compound & theory & remark & formation energy referenced to gas-phase CH₄, H₂O and H₂ [eV] \\
\hline
CH2COH adsorbed on Rh(111) & rev-vdW-DF2 & this method missed its lab check & 1.88 \\